First-principles data

Task: estimate the r2SCAN+rVV10 result for LiCa7Y2BiS4F16 (Cmmm).
Answer: ΔE_f -3.7 eV/atom

Task: estimate the r2SCAN result for VRuP (F-43m).
Answer: ΔE_f -0.6 eV/atom

Q: What does r2SCAN give for Li2Cd3GeTe3Se3 (P1)?
A: The ΔE_f is -0.7 eV/atom.

Task: estimate the r2SCAN result for delafossite AgScO2.
Answer: ΔE_f -2.5 eV/atom

Q: What does r2SCAN give for Mn2FeCo2 (I4/mmm)?
A: The ΔE_f is -0.2 eV/atom.

Task: estimate the r2SCAN result for KMgPO4 (P21) (no spin).
Answer: ΔE_f -2.7 eV/atom

Task: estimate the r2SCAN result for YTiRuO6 (Pmn21).
Answer: ΔE_f -2.7 eV/atom

Task: estimate the r2SCAN result for Zr2NbO2N3 (Cmc21).
Answer: ΔE_f -2.3 eV/atom